Calculated properties

## monoclinic AlZnMg₃(110) surface in C2/m, 8.4 Å slab
r2SCAN meta-GGA results
E_surf: 0.80 J m-2

## orthorhombic Al₃NiY(001) surface in Pnma, 10.6 Å slab
r2SCAN meta-GGA results
E_surf: 1.81 J m-2

## monoclinic cobalt ditelluride (CoTe₂) in C2/m, (100) surface plane, 9.6 Å slab
DFT (PBEsol) results
E_surf: 0.59 J m-2

## Y2ScAlO6 in R-3, (11-20) surface, 8.2 Å film
MACE-MPA-0 (machine-learned potential) results
E_surf: 1.04 J m-2

## Sc2TiZn3 in P4/mmm, (110) surface, 4.6 Å film
PET-MAD-S 1.6 (machine-learned potential) results
E_surf: 1.58 J m-2

## orthorhombic Ta₃HfSi₂(110) surface in Fmm2, 4.4 Å slab
PET-OMAD-S (machine-learned potential) results
E_surf: 2.41 J m-2

## cubic AlZnCoRh(110) surface in F4̄3m, 8.2 Å slab
DFT (PBEsol) results
E_surf: 2.23 J m-2

## rhombohedral ordered Cd₀.₅Hg₀.₅Se₀.₅Te₀.₅(112̄0) surface in R3m, 4.5 Å slab
r2SCAN meta-GGA results
E_surf: 0.17 J m-2

## cubic NiIrScMg(110) surface in F4̄3m, 8.8 Å slab
r2SCAN+rVV10 results
E_surf: 1.88 J m-2

## hexagonal CuZr₆As₂(101̄0) surface in P6̄2m, 6.4 Å slab
DFT (PBEsol) results
E_surf: 1.89 J m-2

## monoclinic Sn₃Pd₂Ca₃(010) surface in C2/m, 6.9 Å slab
r2SCAN meta-GGA results
E_surf: 1.13 J m-2

## orthorhombic TcUC₂(001) surface in Pnma, 11.0 Å slab
HSE06 hybrid DFT results
remark: doubtful: it includes the strain energy of another functional's geometry
E_surf: 2.86 J m-2

## orthorhombic BiIn₂Te(001) surface in Cmcm, 15.3 Å slab
DFT-LDA results
remark: doubtful: it includes the strain energy of another functional's geometry
E_surf: 0.34 J m-2

## tetragonal NiPt₃Fe₂(110) surface in P4/mmm, 3.8 Å slab
PET-OMat-S (machine-learned potential) results
E_surf: 2.12 J m-2

## Hf2Au3Cu in P4mm, (110) surface, 7.4 Å film
HISS results
remark: doubtful: it includes the strain energy of another functional's geometry
E_surf: 1.34 J m-2

## monoclinic ordered In₀.₅Ga₀.₅S(100) surface in P2₁/m, 12.7 Å slab
PET-OMat-S (machine-learned potential) results
E_surf: 0.08 J m-2

## orthorhombic niobium hemicarbide (Nb₂C) in Pnma, (010) surface plane, 6.1 Å slab
r2SCAN meta-GGA results
E_surf: 3.24 J m-2

## orthorhombic dipotassium peroxide (KO) in Cmce, (110) surface plane, 9.6 Å slab
r2SCAN+D3(BJ)-ATM results
E_surf: 0.50 J m-2

## Ni3Sn-type Pt₃U(0001) surface, 7.4 Å slab
PBEsol+SOC results
remark: doubtful
E_surf: 1.52 J m-2

## Pt5AgZn6 in Cmmm, (010) surface, 18.0 Å film
r2SCAN+SOC results
remark: doubtful: it includes the strain energy of another functional's geometry
E_surf: 1.70 J m-2

## Pb3SnSe4 in P4/mmm, (110) surface, 12.1 Å film
HSE06 hybrid DFT results
E_surf: 0.07 J m-2

## trigonal Al₂Ga₃Y(101̄0) surface in P3̄m1, 15.7 Å slab
HSE06 hybrid DFT results
remark: doubtful: it includes the strain energy of another functional's geometry
E_surf: 1.03 J m-2

## K5H3F2 in C2/m, (010) surface, 3.8 Å film
r2SCAN meta-GGA results
E_surf: 0.33 J m-2

## orthorhombic YFeO3 in Pnma, (100) surface, 5.5 Å film
DFT (PBEsol) results
E_surf: 1.11 J m-2